According to DFT-HSE06, ScHfO2 (space group P63/mmc) has an average DOS within approximately ±0.2 eV of the Fermi level of 0.340 states/eV per atom.
According to DFT (LDA), ZrV$_2$C (space group No. 194) has an average DOS within approximately ±0.2 eV of the Fermi level of 1.353 states/eV per atom.
At the DFT-r2SCAN level, Cu2GeSSe2 (space group Imm2) shows an average DOS within approximately ±0.2 eV of the Fermi level of 0.159 states/eV per atom.
At the DFT-HSE06 level, ZrPd3Au2 (space group Cmmm) (+1% biaxial strain in the (001) plane) shows an average DOS within approximately ±0.2 eV of the Fermi level of 0.275 states/eV per atom, an E$_{strain}$ of 2.042 meV/atom and a mean biaxial stress (tension positive) of 1.834 GPa.
At the MS-B86bl level, CaNi$_4$SiP$_2$ (space group No. 123) shows an average DOS within approximately ±0.2 eV of the Fermi level of 0.595 states/eV per atom.
According to HSEsol, Nb$_2$Zn (space group No. 129) has an average DOS within approximately ±0.2 eV of the Fermi level of 0.690 states/eV per atom.
At the rVV10 level, gamma′-NbCo$_3$ shows an average DOS within approximately ±0.2 eV of the Fermi level of 0.957 states/eV per atom and a mean carrier speed at the Fermi energy of 2.579 10⁵ m/s.
At the PBEsol+SOC level, Ti$_2$CuAl$_3$ (space group No. 166) shows an average DOS within approximately ±0.2 eV of the Fermi level of 0.970 states/eV per atom, a maximum spin magnetic moment on a single atom of 0.181 μ_B and a largest absolute orbital contribution to an atom's magnetic moment of 0.003 μ_B.
At the N12 level, SrNiAu$_2$ (space group No. 160) shows an average DOS within approximately ±0.2 eV of the Fermi level of 0.490 states/eV per atom and a mean carrier speed at the Fermi energy of 5.518 10⁵ m/s.
At the DFT-HSE06 level, Sn$_2$Si (space group No. 164) shows an average DOS within approximately ±0.2 eV of the Fermi level of 0.084 states/eV per atom.
At the r2SCAN+SOC level, LuIr$_3$B$_2$ (space group No. 191) shows an average DOS within approximately ±0.2 eV of the Fermi level of 0.319 states/eV per atom.
At the DFT (LDA) level, YNiSiN (space group No. 129) shows an average DOS within approximately ±0.2 eV of the Fermi level of 0.350 states/eV per atom.
According to SOGGA, Cu$_2$Te$_2$S (space group No. 12) (+1.5% biaxial strain in the (001) plane) has an average DOS within approximately ±0.2 eV of the Fermi level of 0.435 states/eV per atom, an E$_{strain}$ of 1.058 meV/atom and a mean biaxial stress (tension positive) of 0.519 GPa.
According to DFT-PBEsol, Be$_3$SnS$_2$Te$_2$ (space group No. 156) (at 6 GPa) has an average DOS within approximately ±0.2 eV of the Fermi level of 0.204 states/eV per atom.
According to MS1, LaScSbTe (space group No. 160) has an average DOS within approximately ±0.2 eV of the Fermi level of 0.446 states/eV per atom and a mean carrier speed at the Fermi energy of 5.698 10⁵ m/s.
At the DFT-PBEsol level, TiOsP (space group No. 189) shows an average DOS within approximately ±0.2 eV of the Fermi level of 0.717 states/eV per atom.
At the r2SCAN-L level, Ag$_2$Rh$_5$ (space group No. 139) (+3% uniaxial strain along [001]) shows an average DOS within approximately ±0.2 eV of the Fermi level of 1.185 states/eV per atom.
According to DFT-r2SCAN, Ni$_2$CuSn (space group No. 139) (+2% biaxial strain in the (001) plane, other dimensions held) has an average DOS within approximately ±0.2 eV of the Fermi level of 0.585 states/eV per atom, a mean carrier speed at the Fermi energy of 5.145 10⁵ m/s, an E$_{strain}$ of 10.73 meV/atom and a mean biaxial stress (tension positive) of 6.134 GPa.
According to DFT-r2SCAN, IrRu$_3$ (space group No. 221) has an average DOS within approximately ±0.2 eV of the Fermi level of 0.919 states/eV per atom, a mean carrier speed at the Fermi energy of 6.450 10⁵ m/s, a free-carrier plasma energy averaged over all directions of 9.735 eV and a ρ$_{0λ}$ averaged over transport directions of 4.256 10⁻¹⁶ Ω m².
According to DFT-PBEsol, Ag2CoAl3 (space group P4/mmm) (on the lattice of Ir2CoAl3) has an average DOS within approximately ±0.2 eV of the Fermi level of 0.403 states/eV per atom.
At the DFT-PBEsol level, Nb$_3$Zn (space group No. 223) shows an average DOS within approximately ±0.2 eV of the Fermi level of 1.387 states/eV per atom.
At the vdW-DF-C09 level, Mo$_4$PdSi$_5$ (space group No. 123) shows an average DOS within approximately ±0.2 eV of the Fermi level of 0.785 states/eV per atom.
According to HSE06+D3(BJ), Hf2NbSe2Te4 (space group P3m1) has an average DOS within approximately ±0.2 eV of the Fermi level of 0.330 states/eV per atom, a VRH shear modulus G of 36.45 GPa, a polycrystalline Young's modulus (Hill) of 85.41 GPa, an elastic constant C$_{11}$ of 119.4 GPa, an elastic constant C$_{12}$ of 19.86 GPa and an elastic constant C$_{13}$ of 13.54 GPa.
According to TM, SrZnSi (space group No. 194) (on the lattice of BaZnSi) has an average DOS within approximately ±0.2 eV of the Fermi level of 0.330 states/eV per atom.
At the optB88-vdW level, ScNb$_3$Zr$_2$ (space group No. 189) shows an average DOS within approximately ±0.2 eV of the Fermi level of 1.284 states/eV per atom.
According to WC, MoIr5 (space group Cmmm) has an average DOS within approximately ±0.2 eV of the Fermi level of 0.725 states/eV per atom.
At the DFT (LDA) level, B2 TiAl (space group No. 221) shows an average DOS within approximately ±0.2 eV of the Fermi level of 1.223 states/eV per atom and a mean carrier speed at the Fermi energy of 2.631 10⁵ m/s.
According to DFT-r2SCAN, Pd$_4$Se (space group No. 114) (+3.6% uniaxial strain along [001], other dimensions held) has an average DOS within approximately ±0.2 eV of the Fermi level of 0.483 states/eV per atom, an E$_{strain}$ of 10.49 meV/atom and a σ (uniaxial, tension positive) of 5.552 GPa.
According to DFT (LDA), HfSnSe$_2$Te$_2$ (space group No. 12) (+2% biaxial strain in the (100) plane, other dimensions held) has an average DOS within approximately ±0.2 eV of the Fermi level of 0.501 states/eV per atom.
According to SCAN+rVV10, HfNbSe$_2$Te$_2$ (space group No. 164) has an average DOS within approximately ±0.2 eV of the Fermi level of 0.454 states/eV per atom.
According to AM05, BaAgZn$_2$Ga (space group No. 44) has an average DOS within approximately ±0.2 eV of the Fermi level of 0.503 states/eV per atom.
According to DFT-r2SCAN, Rh$_2$Ni$_3$ (space group No. 71) (-0.5% biaxial strain in the (100) plane) has an average DOS within approximately ±0.2 eV of the Fermi level of 0.967 states/eV per atom, a spin polarisation of the electronic states near the Fermi level of -62.73 %, a maximum spin magnetic moment on a single atom of 0.952 μ_B, an E$_{strain}$ of 0.826 meV/atom and a mean biaxial stress (tension positive) of -2.219 GPa.